Simulation summary

Crystal; Symmetry; Functional; Total magnetic moment per atom [μ_B/atom]
defect chalcopyrite ZnAl2Se4; -; r²SCAN; 0.0
CsTc3Sb5; No. 191; r²SCAN; 0.5
Cs2Ag2TiSe4; No. 132; PBE; 0.0
CuZn2InS4; Pmn21; HSE06; 0.0
AgZrF6; No. 139; r²SCAN; 0.0
Bi2C40(CO3)3; No. 150; r2SCAN+rVV10; 0.0
FeTa2Se6; No. 162; r2SCAN+rVV10; 0.0
Sc3Ru2Si3; Cmcm; PBE; 0.0